## La6NbO12 [R-3]
r2SCAN+rVV10 results
surface energy for the energetically favored orientation and termination: 0.59 J/m²

## SiAsN3 [P21]
r2SCAN+rVV10 results
volume: 12 Å^3/atom